Calculated properties

| Formula | Space group | System | Functional | Remark | Formation energy [eV] |
|---|---|---|---|---|---|
| Al2 Ga1 N4 Sc1 | P3m1, trigonal | neutral N vacancy (next to 3 Ga and 1 Sc), relative to the pure elements, supercell of 32 atoms | LAK | doubtful: it includes the strain energy of another functional's geometry | 3.5 |
| Pb5 S4 Se2 Sn1 | P2/m, monoclinic | neutral S antisite on the Pb site (site 3 of 3), relative to the pure elements, supercell of 24 atoms | r²SCAN | - | 3.1 |
| HZO | Pc, monoclinic | neutral O vacancy (site 4 of 4), relative to the pure elements, supercell of 24 atoms | GGA-PBE | doubtful | 6.2 |
| Al4 As3 P1 | Amm2, orthorhombic | neutral interstitial As, relative to the pure elements, supercell of 64 atoms | GGA-PBE | doubtful: it includes the strain energy of another functional's geometry | 3.5 |
| rock-salt titanium nitride | - | neutral Ti vacancy, supercell size: 32 atoms, chemical potential limit: N-rich | GGA-PBEsol | doubtful | 0.0 |
| MgZnAl4O8 | F-43m | neutral Zn-on-Al antisite, 28-atom cell, from the pure elements | GGA-PBEsol | - | 6.0 |
| Ge1 N8 Si5 | I-4, tetragonal | neutral N vacancy (next to 3 Si), relative to the pure elements, supercell of 28 atoms | AM05 | doubtful: it includes the strain energy of another functional's geometry | 5.4 |
| Sn3Ge4Si3 | R3m | neutral Ge vacancy (next to 3 Ge and 1 Sn), 30-atom cell, from the pure elements | GGA-PBEsol | - | 2.3 |
| Cu2 In1 O4 Sc1 | P2/m, monoclinic | neutral interstitial O, relative to the pure elements, supercell of 32 atoms | MACE-MPA-0 (machine-learned potential) | - | -0.4 |
| Ge1 Ni1 Pd1 Si1 | P21/m, monoclinic | neutral Ni vacancy, relative to the pure elements, supercell of 32 atoms | r²SCAN | doubtful: it includes the strain energy of another functional's geometry | 1.4 |
| Cl1 In2 P1 Pd3 | R3m, rhombohedral | neutral Cl vacancy, relative to the pure elements, supercell of 28 atoms | GGA-PBEsol | - | 1.7 |
| NaTlSb2Te4 | P-1 | neutral Sb vacancy, 32-atom cell, from the pure elements | GGA-PBEsol | doubtful | 2.0 |
| chalcopyrite LiInTe2 | I-42d | neutral Li interstitial, 32-atom cell, from the pure elements | DFT-LDA | doubtful: it includes the strain energy of another functional's geometry | -0.5 |
| YIr2Si2 | I4/mmm | neutral N interstitial, 25-atom cell, from the pure elements | RPBE | doubtful: it includes the strain energy of another functional's geometry | 0.5 |
| Al1 Ga1 P2 | P3m1, trigonal | neutral interstitial P, relative to the pure elements, supercell of 36 atoms | MACE-MPA-0+D3(BJ) (machine-learned potential) | - | 2.5 |
| C3 Nb1 Ta1 Ti1 | Imm2, orthorhombic | neutral Nb antisite on the Ti site, relative to the pure elements, supercell of 30 atoms | PET-OMAD-S (machine-learned potential) | - | 0.9 |